When ordered PbS0.5Se0.5 (R-3m) is calculated with r2SCAN meta-GGA, the mean atomic volume is 27.8 Å³ per atom.

We ran r2SCAN meta-GGA on SrCo2As2 (I4/mmm) ([001]–[110] shear strain: +4.5%) and found that its computed E_gap is 0.00 eV.

When NaVO2 (C2/m) is calculated with DFT-LDA (remark: doubtful: it includes the strain energy of another functional's geometry), the formation enthalpy is -2.35 eV per atom.

We ran SCAN on ordered InAs0.75Sb0.25 (Cm) (ε = +1.6% along [100], all other strain components zero) and found that its computed E_gap is 0.00 eV.